At the HSE06 level, a (10-11) film of FeSn (about 8 Å thick, with Ge for the outermost Sn) shows a calculated bandgap of 0.00 eV.
At the r2SCAN level, monoclinic Bi₂InS₄I [#12] shows an E_form of -0.59 eV/atom.
At the PBEsol level, orthorhombic hafnium titanium copper silicide HfTi₂Cu₄Si₄ [#44] shows a calculated bandgap of 0.00 eV.
According to r2SCAN+D4, a (100)-oriented tetragonal barium lanthanum oxide Ba₃LaO₄ surface [#139] (10.7 Å film) has a workfunction of 2.58 eV.
At the vdW-DF-cx level, a C atom occupying a N lattice site in cubic Sr₄CaB₃N₆ [#229] (1 in 12) (remark: doubtful: it includes the strain energy of another functional's geometry) shows an energy of substitution of 1.94 eV.
According to r2SCAN+D3(BJ), a (010)-oriented monoclinic calcium zinc oxide Ca₅ZnO₆ surface [#12] (5.0 Å film) has a CBM depth below vacuum of 1.49 eV.
At the HSE06 level, a neutral B interstitial in Mg3RhAl3Si2 [P31m] (54-atom cell) shows a density of states within about 0.4 eV of the Fermi energy of 0.260 states/eV per atom.
At the r2SCAN level, tetragonal intermetallic SrLa₃Au₄ [#123] shows a lattice constant a of 5.351 Å and a lattice parameter c of 7.533 Å.
According to r2SCAN, a vanadium atom occupying a Ti lattice site in D019 Ti₃In (1 in 18) has an energy of substitution of 0.47 eV.
At the HSE06 level, Sr2CoWO6 [I4/m] (remark: not the ground state) shows a net magnetic moment μ of 0.30 μB/atom.
At the PBEsol level, a (010)-oriented monoclinic intermetallic Ti₇Nb₃ surface [#12] (9.2 Å film) shows a density of states within about 0.2 eV of the Fermi energy of 1.701 states/eV per atom.
At the r2SCAN+SOC level, neutral Mg on the Ag site (5-fold site) in tetragonal intermetallic Ba₂MgAg₃Sn₄ [#115] (30-atom cell) shows a density of states within about 0.4 eV of the Fermi energy of 0.400 states/eV per atom.